[r2SCAN+D3(BJ)] Pt3Sn2SeS9 (space group Cm, #8), ultrathin sheet, 2 monolayers: cleavage energy = 0.37 J/m²